First-principles data

When the (100) face of PbSn<sub>4</sub>S<sub>5</sub> (lead tin sulfide) (I4) (film 13.7 angstroms in thickness) is calculated with HISS, the theoretical min. direct gap is 1.411 eV.